First-principles data

At the GFN1-xTB (tight binding) level, Cu8Ni (I4/mmm, no. 139) shows a Hill shear modulus of 18.86 GPa, a VRH Young's modulus of 52.14 GPa, a c11 of 107.0 GPa, a c12 of 51.44 GPa, a c13 of 64.61 GPa and a c33 of 90.38 GPa.

According to PET-OMat-S (machine-learned potential), PRbSn (P3m1, no. 156) has a Hill shear modulus of 14.89 GPa, a VRH Young's modulus of 37.51 GPa, a c11 of 57.21 GPa, a c12 of 17.89 GPa, a c13 of 11.75 GPa and a c33 of 41.44 GPa.

At the SevenNet-0 (machine-learned potential) level, CsTaOBr2Cl2 (C2) shows a Hill shear modulus of 6.39 GPa, a VRH Young's modulus of 16.07 GPa, a Γ-point frequency of the computational cell's topmost phonon branch of 662.3 1/cm, a formation energy referenced to the C2 phases of CsTaOCl4 and CsTaOBr4 of -10.32 meV/atom, a Poisson's ratio (Hill) of 0.258 and a longitudinal wave velocity of the polycrystalline aggregate of 2.133 km s⁻¹.

At the PET-MAD-S 1.6 (machine-learned potential) level, AuSr2 (I4/mcm, no. 140) shows a Hill shear modulus of 10.24 GPa, a VRH Young's modulus of 27.12 GPa, a c11 of 50.95 GPa, a c12 of 19.75 GPa, a c13 of 12.45 GPa and a c33 of 43.37 GPa.

At the PET-MAD-S 1.6 (machine-learned potential) level, AlHg4InSi2Sr2 (C2, no. 5) shows a Hill shear modulus of 16.80 GPa, a VRH Young's modulus of 45.39 GPa, a Poisson's ratio (Hill) of 0.351, a longitudinal wave velocity of the polycrystalline aggregate of 3.003 km s⁻¹, a polycrystalline transverse sound velocity of 1.438 km s⁻¹ and a Debye characteristic temperature from elastic data of 166.8 K.

At the rVV10 level, Pt2S4Se2Zr (Cm, no. 8) shows a Hill shear modulus of 17.27 GPa, a VRH Young's modulus of 45.42 GPa and a Poisson's ratio (Hill) of 0.315.

At the PET-MAD-S 1.6 (machine-learned potential) level, NaRhTe2 (P-3m1, no. 164) shows a Hill shear modulus of 22.20 GPa, a VRH Young's modulus of 57.49 GPa, a c11 of 97.72 GPa, a c12 of 39.25 GPa, a c13 of 31.06 GPa and a c33 of 50.15 GPa.

At the PET-OMAD-S (machine-learned potential) level, GaN4Zn3 (P-43m, no. 215) shows a Hill shear modulus of 37.92 GPa, a VRH Young's modulus of 104.9 GPa, a Γ-point frequency of the computational cell's topmost phonon branch of 606.1 1/cm, a formation energy referenced to the F-43m phases of ZnN and GaN of 18.36 meV/atom, a Poisson's ratio (Hill) of 0.383 and a longitudinal wave velocity of the polycrystalline aggregate of 5.869 km s⁻¹.

At the PET-OMAD-S+D3(BJ) (machine-learned potential) level, BiSb3Te6 (Pm, no. 6) shows a Hill shear modulus of 20.39 GPa, a VRH Young's modulus of 53.37 GPa and a Poisson's ratio (Hill) of 0.309. When Bi0.5Sb1.5Te3 (alloy, R-3m) is measured, the shear modulus is 21.1 GPa (initial sample before powdering, 4 mass% excess Te, ultrasonic), the Young's modulus is 40.1 GPa (polycrystal, mechanically alloyed, spark plasma sintered, nanoindentation) and the Poisson's ratio is 0.292 (initial sample before powdering, 4 mass% excess Te, ultrasonic).

According to PET-OMAD-S (machine-learned potential), Ag7Cu (Fmmm) has a Hill shear modulus of 37.08 GPa, a VRH Young's modulus of 100.6 GPa, a Poisson's ratio (Hill) of 0.356, a longitudinal wave velocity of the polycrystalline aggregate of 3.952 km s⁻¹, a polycrystalline transverse sound velocity of 1.869 km s⁻¹ and a Debye characteristic temperature from elastic data of 248.4 K.

At the Stillinger-Weber (force field) level, Cd4SSeTe2 (I-42m, no. 121) shows a Hill shear modulus of 25.46 GPa, a VRH Young's modulus of 64.96 GPa, a c11 of 74.83 GPa, a c12 of 32.49 GPa, a c13 of 35.70 GPa and a c33 of 77.45 GPa.

At the SevenNet-0+D3(BJ) (machine-learned potential) level, As2Ca4CsRb3Sb2 (I4mm, no. 107) shows a Hill shear modulus of 7.39 GPa, a VRH Young's modulus of 19.68 GPa, a Γ-point frequency of the computational cell's topmost phonon branch of 207.5 1/cm, a formation energy referenced to the P4mm phases of Cs2Ca2AsSb and Rb2Ca2AsSb of 2.476 meV/atom, a Poisson's ratio (Hill) of 0.331 and a longitudinal wave velocity of the polycrystalline aggregate of 2.896 km s⁻¹.

According to PET-OMAD-S+D3(BJ) (machine-learned potential), AlCu2Te4Tl (I-42m, no. 121) has a Hill shear modulus of 18.40 GPa, a VRH Young's modulus of 49.67 GPa, a c11 of 70.21 GPa, a c12 of 47.78 GPa, a c13 of 48.09 GPa and a c33 of 67.73 GPa.

At the rigid-ion Morse (force field) level, Sr2Sc2O5 (P4/mmm) shows a Hill shear modulus of 48.79 GPa, a VRH Young's modulus of 128.8 GPa, a c11 of 219.9 GPa, a c12 of 159.4 GPa, a c13 of 50.74 GPa and a c33 of 164.8 GPa.

According to optB88-vdW, AsBaLi (P-6m2, no. 187) has a Hill shear modulus of 23.95 GPa, a VRH Young's modulus of 58.67 GPa, a c11 of 75.17 GPa, a c12 of 20.43 GPa and a c13 of 12.43 GPa.

At the PBEsol+SOC level, HgN2Sn (I-42d, no. 122) shows a Hill shear modulus of 40.52 GPa, a VRH Young's modulus of 109.9 GPa, a c11 of 158.3 GPa, a c12 of 114.6 GPa, a c13 of 111.4 GPa and a c33 of 157.8 GPa.

According to PET-OMat-S (machine-learned potential), AlGa2Ge (P4/mmm, no. 123) has a Hill shear modulus of 14.13 GPa, a VRH Young's modulus of 39.38 GPa, a c11 of 76.85 GPa, a c12 of 61.92 GPa, a c13 of 49.43 GPa and a c33 of 79.66 GPa.

At the PET-MAD-S 1.6 (machine-learned potential) level, AsBa2In2P3Sr (Cm, no. 8) shows a Hill shear modulus of 23.60 GPa, a VRH Young's modulus of 59.60 GPa, a Γ-point frequency of the computational cell's topmost phonon branch of 301.9 1/cm, a formation energy referenced to the C2/m phases of Ba2SrIn2As4 and Ba2SrIn2P4 of 4.849 meV/atom, a Poisson's ratio (Hill) of 0.263 and a longitudinal wave velocity of the polycrystalline aggregate of 3.878 km s⁻¹.

At the PET-MAD-S 1.6 (machine-learned potential) level, LaS3TeTl2Y (Pm, no. 6) shows a Hill shear modulus of 17.09 GPa, a VRH Young's modulus of 43.46 GPa, a Γ-point frequency of the computational cell's topmost phonon branch of 250.3 1/cm, a formation energy referenced to the P2/m phases of LaYTl2S4 and LaYTl2Te4 of 16.12 meV/atom, a Poisson's ratio (Hill) of 0.271 and a longitudinal wave velocity of the polycrystalline aggregate of 3.049 km s⁻¹.

According to PET-OMat-S (machine-learned potential), AgAl7 (Fm-3m, no. 225) has a Hill shear modulus of 21.43 GPa, a VRH Young's modulus of 58.66 GPa, a c11 of 101.2 GPa, a c12 of 61.11 GPa, a c44 of 22.40 GPa and a Poisson's ratio (Hill) of 0.369.

According to PET-OMAD-S (machine-learned potential), MgPb3Sn2Se6 (P3m1) has a Hill shear modulus of 24.62 GPa, a VRH Young's modulus of 63.71 GPa, a c11 of 80.03 GPa, a c12 of 31.43 GPa, a c13 of 41.65 GPa and a c33 of 73.96 GPa.

At the DFT (PBEsol) level, AsBaBiO6 (P312, no. 149) shows a Hill shear modulus of 38.27 GPa, a VRH Young's modulus of 100.8 GPa, a c11 of 188.9 GPa, a c12 of 97.36 GPa and a c13 of 49.75 GPa.

At the MACE-MPA-0 (machine-learned potential) level, Be2CdTe4Zn (Pm, no. 6) shows a Hill shear modulus of 23.76 GPa, a VRH Young's modulus of 61.76 GPa, a Poisson's ratio (Hill) of 0.300, a longitudinal wave velocity of the polycrystalline aggregate of 3.958 km s⁻¹, a polycrystalline transverse sound velocity of 2.117 km s⁻¹ and a Debye characteristic temperature from elastic data of 232.8 K.

At the Stillinger-Weber (force field) level, Hg3S2Te2Zn (Pmm2, no. 25) shows a Hill shear modulus of 18.06 GPa, a VRH Young's modulus of 49.05 GPa, a Poisson's ratio (Hill) of 0.358, a longitudinal wave velocity of the polycrystalline aggregate of 3.324 km s⁻¹, a polycrystalline transverse sound velocity of 1.562 km s⁻¹ and a Debye characteristic temperature from elastic data of 173.1 K.